amorphous SiCN:H dielectric whose H atomic fraction is 39% (represented by Si36N22C28H54), reaction Si-H + NH3 → Si-NH2 + H2 of one molecule with one Si-H bond, at one 1.49 Å bond picked as typical, with the attacked Si bonded to 2 H and 2 C, and the leaving H to 1 Si, in the product | r2SCAN+rVV10 (remark: the glass is a bond-switching model) | distance from the attacked Si to the molecule's N: 1.73 Å
Si36O75H6 model of amorphous SiO2 with a 1:6 OH-to-Si ratio, reaction Si-OH + NH3 → Si-NH2 + H2O of one molecule with one Si-OH bond, at one 1.61 Å bond picked as typical, with the attacked Si bonded to 4 O, and the leaving O to 1 H and 1 Si at an angle of 123° to the bond, in the product | r2SCAN+rVV10 (remark: the glass is a bond-switching model) | distance from the attacked Si to the molecule's N: 1.67 Å
amorphous SiCN:H dielectric whose H atomic fraction is 21% (represented by Si46N32C26H28), reaction Si-H + NH3 → Si-NH2 + H2 of one molecule with one Si-H bond, at one 1.49 Å bond picked as typical, with the attacked Si bonded to 1 H, 1 N and 2 C, and the leaving H to 1 Si, in the product | r2SCAN+rVV10 (remark: the glass is a bond-switching model; other bonds change too) | distance from the attacked Si to the molecule's N: 1.81 Å
low-k organosilicate glass (SiCOH) with a 1:1 CH3:Si ratio (Si22C22O33H66 supercell), reaction Si-CH3 + NH3 → Si-NH2 + CH4 of one molecule with one Si-CH3 bond, once the molecule has reacted with one 1.85 Å bond taken as typical, where the attacked silicon was bonded to 3 O and 1 C and the departing carbon to 3 H and 1 Si, making angles of 110°, 111° and 112° with the bond | r2SCAN+rVV10 (remark: the glass is a bond-switching model) | distance from the attacked Si to the molecule's N: 1.70 Å
amorphous SiN:H containing 20 at.% hydrogen (modeled as Si44N62H26), reaction Si-H + NH3 → Si-NH2 + H2 of one molecule with one Si-H bond, at one 1.48 Å bond picked for a low transition state, with the attacked Si bonded to H at 1.48, N at 1.72, N at 1.73 and N at 1.75 Å, and the leaving H to 1 Si, in the product | r2SCAN+rVV10 (remark: the glass is a bond-switching model) | distance from the attacked Si to the molecule's N: 1.71 Å
porous organosilicate glass (SiCOH) with two methyl groups to three Si (modelled as Si27C18O45H54), reaction Si-CH3 + NH3 → Si-NH2 + CH4 of one molecule with one Si-CH3 bond, at one 1.83 Å bond picked as typical, with the attacked Si bonded to 3 O and 1 C, and the leaving C to 3 H and 1 Si at angles of 110°, 110° and 112° to the bond, in the product | r2SCAN+rVV10 (remark: the glass is a bond-switching model) | distance from the attacked Si to the molecule's N: 1.69 Å